Crystal & Space group & System & Method & Remark & Result \\
\hline
diffusion of the interstitial B along the coincidence interface of RuAl(110) with Ti-terminated TiN(111) & - & near-coincidence 13:21 cell, rotated through 11.3°, TiN layer under 1.7% and -1.2% in-plane strain & DFT (r2SCAN) & this method missed its lab check; an idealized interface & segregation energy from the same defect in bulk RuAl (negative if bound) -1.05 eV \\
SiH2Cl adsorbed on Si-terminated Mo3Si(110) precovered with 3.7 N(CH3)2 per nm² & - & 1.35 nm² cell & rev-vdW-DF2 & this method missed its lab check on clean surfaces; the layer rearranges into a higher form than its reference, and a lower one may exist; the search may have missed a lower arrangement of the layer & formation energy (against SiH4(g), HCl(g) and H2(g)) -1.66 eV; change in adsorption energy from the clean surface (positive if weaker) 0.32 eV \\
amorphous SiO2 with 1.4 free OH per nm² & - & one impact of a neutral 50 eV Ar atom, incident along the normal, aimed at a point 0.1 Å from the highest Si atom, on a line that passes 1.28 Å from O at the top and 1.96 Å from H 0.1 Å above the top, slab at 0 K, at the moment of the greatest force on the projectile & DFT (r2SCAN) & not checked against measurements; one trajectory, not a mean; a learned potential made the glass & potential energy (relative to the slab at rest and the projectile far away) 24.08 eV \\
silver interstitial in amorphous Si4O5N2 & - & in charge state +1, mean value across supercells & DFT (r2SCAN) & a learned potential made the glass & Bader charge of Ag (at the start of migration) 0.67 e; net spin moment (at the start of migration) 0.0 μB; distance from Ag to its nearest atom (at the start of migration) 2.25 Å; strain energy of the glass (at the start of migration) 0.33 eV \\
ordered Ga0.5Al0.5Sb & P-4m2 & N-on-Sb substitution (N_Sb), alloy with ordered site occupancies & r²SCAN+rVV10 & - & Bader charge of the N atom (defect charge 0) -2.01 e; Bader charge of the N atom (defect charge -1) -2.03 e; Bader charge of the N atom (defect charge -2) -2.11 e \\
aqueous cleavage of the Si-H bond of Si-H on the dimer of a nine-atom cage cut from Si(100) and capped with H (a cluster model of silicon) by F⁻ & - & associative pathway, 3 additional explicit waters, etchant concentration 1 mol/L & ωB97M-V/SMD//B3LYP-D4 & this method missed its lab check & Gibbs energy of the reactant complex relative to the separated reactants (25 °C) 34.4 kJ/mol; Gibbs energy of the first transition state relative to the separated reactants (Si-F forms, 25 °C) 69.9 kJ/mol; Gibbs energy of the intermediate relative to the separated reactants (adduct, 25 °C) 51.8 kJ/mol; Gibbs energy of the second transition state relative to the separated reactants (Si-H breaks and H transfer, 25 °C) 138.4 kJ/mol \\
vacancy-compensated C-doped tetragonal HfO2 (P42/nmc), with C on 1.56% of anion sites and vacancies on 1.56% of O sites & - & Hf32CO62 periodic cell, no epitaxial constraint, relaxed lattice & r²SCAN+rVV10 & the tetragonal cell is distorted, and is tetragonal only on average; the atoms moved further after the cell was relaxed, which leaves some stress & volume per cation site 33.06 Å³ \\
CHCHCHCHCO adsorbate on Pt(111) & - & - & r²SCAN+rVV10//rev-vdW-DF2 & the same calculation in rev-vdW-DF2 missed its lab check & formation energy (against CH4(g), H2O(g) and H2(g)) 5.41 eV \\
Hf & P63/mmc & - & RPBE & - & lattice constant a 3.231 Å; lattice constant c 5.106 Å \\
Si2N2O/Si(001) & - & Si dangling bond (backed by three Si, a centre of the Pb family) with added F near the interface, at a depth of 0.9 Å in the Si from interface 1 & DFT (r2SCAN) & one site in one model; shallow levels aren't counted; a lower structure may be missing & stable charge across the gap of Si 0.00 e \\
hexagonal La2O3 & - & H–Zr complex (H_i–Zr_La), lowest-energy configuration for each charge state & hybrid DFT (HSE06) & not checked against measurements & change in formation energy at a hydrostatic volume change of -1.5% (charge 0) 26 meV; change in formation energy at a hydrostatic volume change of +1.5% (charge 0) -53 meV; change in formation energy at -2% biaxial strain in the (001) plane (charge 0) -195 meV; change in formation energy at +2% biaxial strain in the (001) plane (charge 0) 72 meV; change in formation energy at -1% strain under uniaxial stress along [100] in the most favourable orientation (charge 0) -34 meV; change in formation energy at +1% strain under uniaxial stress along [100] in the most favourable orientation (charge 0) -20 meV \\
gaseous ozone (O3) & - & O atom (bonded to O; one of 2 alike), isolated molecule & all-electron r²SCAN ΔSCF on r²SCAN+rVV10 geometries & - & core-level O 1s binding-energy shift (relative to O bonded to 2 H in gaseous H2O) 1.76 eV \\